DFT results

Formula  Space group  System  Functional  Remark  Result
orthorhombic K4Sb3  Cmcm  -  GGA-PBE  -  mean density of states in a window of roughly ±0.4 eV centred on EF 0.338 states/eV per atom
MgZn2-type TiZn2  -  biaxially strained by +1.5% in the (0001) plane  BLYP  doubtful  mean density of states in a window of roughly ±0.4 eV centred on EF 1.162 states/eV per atom
monoclinic NbMoO4  C2/m  biaxially strained by -1.2% in the (010) plane  GGA-PBEsol  -  mean density of states in a window of roughly ±0.4 eV centred on EF 0.277 states/eV per atom; strain energy Es 5.675 meV/atom; average in-plane stress (tensile positive) -6.368 GPa
alpha-pentatantalum trisilicide  I4/mcm  -  DFT-LDA  -  mean density of states in a window of roughly ±0.4 eV centred on EF 0.381 states/eV per atom
Ti3Mo3C5  Cm  -  DFT-LDA  -  mean density of states in a window of roughly ±0.4 eV centred on EF 0.378 states/eV per atom
trigonal TiTa2Nb3N6  P3m1  biaxially strained by -1.6% in the (0001) plane  r2SCAN meta-GGA  -  mean density of states in a window of roughly ±0.4 eV centred on EF 0.271 states/eV per atom; strain energy Es 13.90 meV/atom; average in-plane stress (tensile positive) -13.08 GPa
tetragonal GdErV2O8  I-4m2  -  r2SCAN meta-GGA  -  mean density of states in a window of roughly ±0.4 eV centred on EF 0.235 states/eV per atom; electron spin polarization in an energy window around EF -100 %; maximum spin magnetic moment on a single atom 6.881 μ_B
orthorhombic ordered Ba4BiAs0.5P0.5  Amm2  -  rSCAN  -  mean density of states in a window of roughly ±0.4 eV centred on EF 0.535 states/eV per atom
HfTi2Ta3N6  Pmm2  +1.5% uniaxial strain along [001]  PW91  -  mean density of states in a window of roughly ±0.4 eV centred on EF 0.421 states/eV per atom
monoclinic TaPt3S6Se2  P2/m  -  r2SCAN+rVV10  doubtful  mean density of states in a window of roughly ±0.4 eV centred on EF 0.316 states/eV per atom
orthorhombic zirconium monosilicide  Cmcm  -  DFT-LDA  -  mean density of states in a window of roughly ±0.4 eV centred on EF 0.454 states/eV per atom
hexagonal ordered W0.125Mo0.875N  P-6m2  -  rev-vdW-DF2  -  mean density of states in a window of roughly ±0.4 eV centred on EF 0.410 states/eV per atom
trigonal VSnSe4  P-3m1  in the ferromagnetic phase  rSCAN  -  mean density of states in a window of roughly ±0.4 eV centred on EF 0.471 states/eV per atom; electron spin polarization in an energy window around EF 70.84 %; maximum spin magnetic moment on a single atom 1.541 μ_B
tetragonal Ti4Nb3Al9  P4/mmm  -3% (001) biaxial strain, out-of-plane dimension fixed  GGA-PBEsol  -  mean density of states in a window of roughly ±0.4 eV centred on EF 0.609 states/eV per atom; average in-plane stress (tensile positive) -10.44 GPa
Al2B4N3P3  P3m1  -  DFT-LDA  doubtful: the average over energy may be far from the value at the Fermi level itself, and can even change the other way  mean density of states in a window of roughly ±0.4 eV centred on EF 0.284 states/eV per atom
tetragonal Sr3Fe2O6  I4/mmm  -  MS2  -  mean density of states in a window of roughly ±0.4 eV centred on EF 0.239 states/eV per atom; electron spin polarization in an energy window around EF -55.55 %; maximum spin magnetic moment on a single atom 0.979 μ_B
MnFePtNi  P4mm  +1.5% biaxial strain in the (100) plane  DFT-LDA  -  mean density of states in a window of roughly ±0.4 eV centred on EF 0.997 states/eV per atom; maximum spin magnetic moment on a single atom 2.911 μ_B; strain energy Es 7.345 meV/atom; average in-plane stress (tensile positive) 6.539 GPa
Fe6Co5Ni  Cmmm  +1% biaxial strain in the (001) plane  DFT-LDA  -  mean density of states in a window of roughly ±0.4 eV centred on EF 1.155 states/eV per atom; electron spin polarization in an energy window around EF -68.61 %; maximum spin magnetic moment on a single atom 2.652 μ_B
trigonal Ge2Si9C  P3m1  biaxially strained by -0.8% in the (0001) plane  LAK  -  mean density of states in a window of roughly ±0.4 eV centred on EF 0.040 states/eV per atom
orthorhombic NbMo3Se8  Imm2  -  GFN1-xTB (tight binding)  -  mean density of states in a window of roughly ±0.4 eV centred on EF 0.320 states/eV per atom
Nb2W2Se5Te3  P3m1  +1% biaxial strain in the (0001) plane  GGA-PBEsol  -  mean density of states in a window of roughly ±0.4 eV centred on EF 0.413 states/eV per atom
Pd8In3Bi  P-6m2  on the lattice of Ni8In3Bi  vdW-DF-C09  -  mean density of states in a window of roughly ±0.4 eV centred on EF 0.342 states/eV per atom
orthorhombic YSn2  Cmce  -  GGA-PBEsol  -  mean density of states in a window of roughly ±0.4 eV centred on EF 0.625 states/eV per atom
TiZr2MoB8  Pmmm  -  AM05  -  mean density of states in a window of roughly ±0.4 eV centred on EF 0.249 states/eV per atom
monoclinic ordered Ta0.5Nb0.5Al3  C2/m  [001] axis strained uniaxially by +1.6%  GGA-PBEsol  -  mean density of states in a window of roughly ±0.4 eV centred on EF 0.172 states/eV per atom; strain energy Es 3.087 meV/atom; applied uniaxial stress (σ > 0 for tension) 3.994 GPa
tetragonal ordered Hf0.5Zr0.5C  P4/mmm  -  LAK  -  mean density of states in a window of roughly ±0.4 eV centred on EF 0.123 states/eV per atom
monoclinic ordered Hf0.5Zr0.5Si2  P2/c  -  GGA-PBEsol  -  mean density of states in a window of roughly ±0.4 eV centred on EF 0.328 states/eV per atom
MoNbTi2O8  C2/m  at 8 GPa  LDA+U  -  mean density of states in a window of roughly ±0.4 eV centred on EF 0.234 states/eV per atom; electron spin polarization in an energy window around EF 12.93 %; maximum spin magnetic moment on a single atom 1.639 μ_B
hexagonal Ta2Nb2VMoN6  P-6  +3% [0001] uniaxial strain, lateral dimensions fixed  r2SCAN+rVV10  -  mean density of states in a window of roughly ±0.4 eV centred on EF 0.355 states/eV per atom
trigonal Co10NiCu  P3m1  biaxially strained by +0.8% in the (0001) plane  GGA-PBE  doubtful  mean density of states in a window of roughly ±0.4 eV centred on EF 0.948 states/eV per atom; electron spin polarization in an energy window around EF -62.05 %; strain energy Es 1.562 meV/atom
cubic Ag3CdNiSe4  P-43m  in the ferromagnetic phase  GGA-PBE  -  mean density of states in a window of roughly ±0.4 eV centred on EF 0.720 states/eV per atom; electron spin polarization in an energy window around EF -13.72 %; maximum spin magnetic moment on a single atom 0.709 μ_B
Y3ScGa2N6  Pmmm  on the lattice of Y3ScIn2N6  GGA-PBEsol  -  mean density of states in a window of roughly ±0.4 eV centred on EF 0.120 states/eV per atom